DFT results

## wurtzite AlN in P63mc, C on N's site next to C on N's site, charge +3, spin 1/2, about Cs symmetry, nucleus: Al with 3 N at 1.85 Å and 1 C at 2.24 Å, 3.15 Å from the atom with the most spin, mean of 2 alike
HSE results
remark: the isotropic part lacks core polarization
²⁷Al principal hyperfine constant A_ii (smallest in magnitude): 3.96 MHz
intermediate-magnitude principal value of the ²⁷Al hyperfine tensor: 4.25 MHz
largest-magnitude principal value of the ²⁷Al hyperfine tensor: 12.4 MHz